{"formula": "Rh2O3(II)-type gallium oxide", "case": "Si at the Ga position", "xc": "HSE06", "transition level above valence band (+1/0) [eV]": 4.28, "transition level below conduction band (+1/0) [eV]": 0.01, "experiment": "Ga2O3 (β, C2/m): defect level below the conduction band 30 meV, or 0.03 eV (for Si, shallow donor, temperature-dependent Hall effect), defect level below the conduction band 28 meV (for Si, shallow donor, neutral state of negative-U donor; Si assignment proposed, EPR temperature dependence)"}
{"formula": "monoclinic barium molybdate (BaMoO4)", "sg": "P2_1/m", "case": "O vacancy, Wyck. 2e, frac. coords [0.8, 0.25, 0.79]", "xc": "r2SCAN with HSE06 band edges", "remark": "further charges may be stable", "transition level above valence band (+2/+1) [eV]": 2.88, "transition level below conduction band (+2/+1) [eV]": 2.72}
{"formula": "orthorhombic barium yttrium silver selenide BaYAgSe3", "sg": "Cmcm", "case": "Y-on-Ba antisite", "xc": "HSE06", "transition level above valence band (+1/0) [eV]": 2.03, "transition level below conduction band (+1/0) [eV]": 0.04}
{"formula": "tetragonal zinc beryllium selenide ZnBeSe2", "sg": "I-42d", "case": "H interstitial", "xc": "HSE06", "transition level above valence band (+1/-1) [eV]": 1.70, "transition level below conduction band (+1/-1) [eV]": 1.91}
{"formula": "tetragonal CaMg3SiN4", "sg": "I4_1/a", "case": "Mg vacancy, on the 16f position with (x, y, z) = (0.02, 0.09, 0.06)", "xc": "HSE06", "remark": "further charges may be stable", "transition level above valence band (+4/+3) [eV]": 0.44, "transition level below conduction band (+4/+3) [eV]": 3.26, "transition level above valence band (+3/+2) [eV]": 0.52, "transition level below conduction band (+3/+2) [eV]": 3.18, "transition level above valence band (+2/-1) [eV]": 0.84, "transition level below conduction band (+2/-1) [eV]": 2.86}
{"formula": "monoclinic SrSiN2", "sg": "P2_1/c", "case": "Fe at the Sr position", "xc": "r2SCAN with HSE06 band edges", "transition level above valence band (+1/0) [eV]": 0.48, "transition level below conduction band (+1/0) [eV]": 3.60, "transition level above valence band (0/-1) [eV]": 2.39, "transition level below conduction band (0/-1) [eV]": 1.68, "transition level above valence band (-1/-3) [eV]": 3.70, "transition level below conduction band (-1/-3) [eV]": 0.37}
{"formula": "zircon-type erbium phosphate", "case": "Hf at the Er position", "xc": "HSE06", "remark": "4f levels left out", "transition level above valence band (+1/0) [eV]": 5.95, "transition level below conduction band (+1/0) [eV]": 2.13, "transition level above valence band (-2/-3) [eV]": 7.28, "transition level below conduction band (-2/-3) [eV]": 0.80}
{"formula": "4H-silicon carbide", "sg": "P6_3mc", "case": "complex formed by interstitial C and a N interstitial", "xc": "HSE06", "transition level above valence band (+1/-1) [eV]": 2.65, "transition level below conduction band (+1/-1) [eV]": 0.49}
{"formula": "tetragonal TbBi2O4Br", "sg": "P4/mmm", "case": "Br vacancy", "xc": "HSE06", "remark": "4f levels left out", "transition level above valence band (+1/0) [eV]": 2.27, "transition level below conduction band (+1/0) [eV]": 0.00}
{"formula": "zinc telluride (ZnTe)", "case": "P at the Te position", "xc": "r2SCAN+rVV10 with HSE06 band edges", "transition level above valence band (0/-1) [eV]": 0.07, "transition level below conduction band (0/-1) [eV]": 2.24, "experiment": "ZnTe (F-43m): defect level above the valence band 63.5 meV, or 0.0635 eV (for P, acceptor), defect level above the valence band 63 meV (for P, acceptor, anion site)"}
{"formula": "rhombohedral sodium barium tantalum oxide NaBa3TaO6", "sg": "R-3c", "case": "Mg at the Na position", "xc": "r2SCAN with HSE06 band edges", "remark": "further charges may be stable", "transition level above valence band (+1/0) [eV]": 4.57, "transition level below conduction band (+1/0) [eV]": 0.35}
{"formula": "stannite copper cadmium germanium selenide", "case": "F at the Se position", "xc": "r2SCAN with HSE06 band edges", "remark": "further charges may be stable", "transition level above valence band (+1/-1) [eV]": 0.78, "transition level below conduction band (+1/-1) [eV]": 0.07}